Simulation summary

r2SCAN+rVV10 with HSE06 band edges predicts that substitutional Li on the Ca site in CaB5O8(OH)·H2O (P21/c, no. 14) (in the growth that favours it most) (remark: further charges may be stable) has a midgap formation energy of -0.03 eV.
r2SCAN with HSE06 band edges gives an As antisite on the B site in zinc-blende BAs (in the growth that favours it most) (remark: further charges may be stable) a midgap formation energy of 3.61 eV.
r2SCAN+rVV10 with HSE06 band edges gives a Ba antisite on the Ca site in Ba2CaTe3 (P-3m1, no. 164) (in the growth that favours it most) a midgap formation energy of 0.21 eV.
r2SCAN with HSE06 band edges predicts that F on O's site in MoO3 (Pna21) (site 4a at 0.25 0.27 0.04, in the growth that favours it most) (remark: further charges may be stable) has a midgap formation energy of -0.95 eV.